First-principles data

crystal, symmetry, system, method, "adsorption energy of CO by a learned potential, on a structure that it relaxed and DFT didn't [eV]"
MgRh2Pb2, P-3m1, (11-20) surface, "learned potential, on a structure that it relaxed and DFT didn't", -1.47
Ga2 Ir1 Li1(111), "Fm3̄m, cubic", -, "learned potential, on a structure that it relaxed and DFT didn't", -0.95
CuNiVO4, Imma, "(001) surface, slab: large", "learned potential, on a structure that it relaxed and DFT didn't", -1.08
Be2 Ir1 Li1(110), "Fm3̄m, cubic", -, "learned potential, on a structure that it relaxed and DFT didn't", -1.57
Al2 Ru2 Si1(001), "I4mm, tetragonal", -, "learned potential, on a structure that it relaxed and DFT didn't", -0.90